Calculated properties

With RPBE//rev-vdW-DF2, we obtain for CH3OH* dissociation to CH3O* and H* on the Mo(110) surface with 2.3 preadsorbed EtCp ligands per nm² (periodic surface cell of 1.75 square nanometres) (remark: it binds differently on the clean surface; the clean surface's cell may differ in width) a change in transition-state energy from the clean surface, with both energies relative to the gas of 0.78 eV.
With r²SCAN+rVV10, we obtain for the removal of one surface atom as IrI3(g) on I adsorbed on clean Ir(100), coverage 6.8 nm⁻² (in-plane supercell area: 1.18 nm2) (remark: not checked against measurements; an upper bound) an energy of removal at the most favourable site found, using surface ligands where any are needed of 7.84 eV.
With r²SCAN on PBEsol geometries, we obtain for Ti45W30N25 (amorphous) (generated by melt quenching) (remark: its elements have begun to separate, so it may depend on the cell's size; a learned potential made the glass) a total DOS per atom at the Fermi energy of 0.61 states/(eV atom).
With r²SCAN+rVV10, we obtain for the band of the Si-O stretch of OH bonded to Si (2 modes per cell) at the reacting site before the step O-H* + SiMe3(NMe2) → O-SiMe3* + HNMe2 on β-Si3N4(0001) surface terminated with 6.0 OH and 6.0 NH per nm² (slab model with a cell area of 1.5 nm²) (remark: not checked against measurements) an absolute IR intensity A per cell (E-field perpendicular to the surface) of 97 km/mol.
With r2SCAN meta-GGA, we obtain for a substitutional La impurity at the Al site in RuAl [Pm-3m, #221] (remark: not checked against measurements) a La impurity formation energy, referenced to bulk La and bulk Al of 3.03 eV.
Calculations on an In atom (neighbours O at 2.04, 2.09, 2.09 and 2.20 Å; H at 2.08 Å; nearest metal In at 3.16 Å; 2.08 Å from the defect) at an O vacancy holding one H (charge 0; as H on metal; the missing O was bonded to 3 In; nearest metals In at 2.0 Å, In at 2.1 Å, Ga at 2.4 Å, In at 2.6 Å and Ga at 3.1 Å) in amorphous indium gallium zinc oxide with an atomic ratio of In:Ga:Zn = 2:3:1 with LAK on r²SCAN geometries (remark: a learned potential made the glass; it may ionize in a larger cell; this form is never the stable one in HSE06) yield an atomic s spin population ρ_s in the PAW sphere of 0.002 electrons, a p-projected spin density integrated over the atomic PAW sphere of 0.002 electrons and a spin-up minus spin-down d occupation in the atom's PAW sphere of 0.001 electrons.
With r2SCAN meta-GGA, we obtain for an O atom (bonded to 2 In and 1 Ga; 3.18 Å from the defect) at interstitial H (charge +1; as a hydroxyl; nearest metals Ga at 2.4 Å, Ga at 2.5 Å, In at 2.6 Å, Ga at 2.9 Å and In at 3.3 Å) in indium gallium oxide (amorphous, 1 In per 2 Ga) (remark: not checked against measurements; a learned potential made the glass; includes a lasting rearrangement of the glass; without the cell's charged background, about 0.2 eV higher per unit of positive charge; with the core hole its sign may differ) an initial-state O 1s binding energy relative to the average for oxygen in the defect-free film of -0.34 eV and an O 1s binding energy shift in the initial-state approximation, relative to the same atom without the defect of -0.18 eV.
Calculations on a substitutional B impurity at the C site complexed with a substitutional B impurity at the C site in 3C-SiC [F-43m, #216] (3C polytype, charge +1, spin 1/2, about Cs symmetry, nucleus: C with 4 Si at 1.84 to 1.91 Å, 3.14 Å from the atom with the most spin) with r²SCAN on HSE06 geometries (remark: probably depends on the cell's size) yield an integrated spin magnetization in the atom's Voronoi volume of 0.036 electrons.
With RPBE//rev-vdW-DF2, we obtain for the decomposition of SiHI2* into SiHI* and I* over Si/Ti-terminated TiSi2(131) in the C54 phase (lattice constants ordered a < b < c) an E_TS − E_IS, with the adsorbed reactant as initial state of 0.07 eV.
Calculations on F on O's site next to Nb on Hf's site in monoclinic HfO2 [P21/c] (charge +1, spin 1/2, on the O site with 3 Hf at a mean 2.08 Å, about C1 symmetry, nucleus: Hf with 7 O at 2.03 to 2.28 Å, 3.35 Å from the atom with the most spin) with HSE06 hybrid DFT (remark: hardly checked against measurements for such a metal; the isotropic part lacks core polarization) yield a ¹⁷⁷Hf A-tensor eigenvalue of smallest magnitude of 9.82 MHz, a hafnium-177 hyperfine interaction tensor eigenvalue with the middle absolute value of 10.1 MHz and a largest-magnitude principal value of the ¹⁷⁷Hf hyperfine tensor of 11.5 MHz.
With rev-vdW-DF2//r²SCAN+rVV10, we obtain for the reaction O-H* + Mg(EtCp)2 → O-Mg(EtCp)* + EtCpH (first ligand exchange) on OH-terminated α-cristobalite SiO2(101) with 4.9 OH nm⁻² as single silanols (computational cell spanning 1.63 nm^2) (remark: not checked against measurements; a ligand has slipped in that state) an initial-state adsorption energy ΔE_ads (negative if energetically favourable) of -0.91 eV.
With r²SCAN + T-matrix and Boltzmann transport, we obtain for a substitutional Ba impurity at the In site in ZnInGaO4 [R3m, #160] (ordered structure, charge state -1, phonon-carrier scattering neglected, defect concentration 1×10²⁰ cm⁻³, directionally averaged) (remark: this method missed its lab check on dopants that give free carriers; the defect's scattering is probably a little low; the real, disordered material conducts heat much less well) a κ_lat(200 K) of 31.2 W m-1 K-1, a κ_lat(400 K) of 14.4 W m-1 K-1 and a κ_lat(600 K) of 9.37 W m-1 K-1.
With r2SCAN meta-GGA, we obtain for an O atom (bonded to 2 In and 1 Ga; 3.65 Å from the defect) at an O vacancy (charge +2; the missing O was bonded to 2 In and 1 Ga; nearest metals In at 1.4 Å, In at 2.5 Å, Zn at 2.9 Å, Ga at 3.0 Å and Zn at 3.3 Å) in amorphous indium gallium zinc oxide with an atomic ratio of In:Ga:Zn = 5:1:3 (remark: not checked against measurements; a learned potential made the glass; includes a lasting rearrangement of the glass; without the cell's charged background, about 0.2 eV higher per unit of positive charge; with the core hole its sign may differ) an initial-state O 1s binding energy relative to the average for oxygen in the defect-free film of -0.35 eV and an O 1s binding energy shift in the initial-state approximation, relative to the same atom without the defect of -0.23 eV.
Calculations on the Ru-containing symmetric tilt CSL boundary Σ13 (431)[-111] in fcc-Cu (on Cu sites, solute coverage 1.02 atoms/nm²) with r2SCAN meta-GGA (remark: the functionals differ on the solute's moment) yield a μ(Ru solute) of 0.68 Bohr magnetons.
Calculations on an O atom (bonded to 1 H at 0.96 Å, 1 Zn at 2.07 Å and 2 Hf at 2.28 to 2.53 Å; bonded to the added H; 0.3 Å into the amorphous In3GaZn2O8 from the interface) at N on O's site with added H (charge +6; 1.2 Å into the amorphous In3GaZn2O8 from the interface) in a stack of amorphous HfO2 on an amorphous In3GaZn2O8 substrate with PBEsol ΔSCF on HSE06 geometries (remark: atoms' shifts narrowly missed their lab check; one small model of the interface; includes a wider rearrangement of the stack; atoms move off their sites) yield a ΔBE (O 1s, same atom, with defect minus without) of 2.21 eV, an initial-state term of ΔE_B(O 1s) relative to the same atom in the defect-free model of 1.57 eV and a final-state (screening) contribution to the O 1s binding energy shift relative to the same atom in the defect-free structure of 0.64 eV.
Calculations on a substitutional Hg impurity at the Al site in corundum (Al2O3) (μ_tot(q = +1) = 2 μB, μ_tot(q = 0) = 1 μB) with HSE06 hybrid DFT yield a (1+/0) CTL above the VBM of 1.59 eV and a donor ionization energy (1+/0) of 6.53 eV.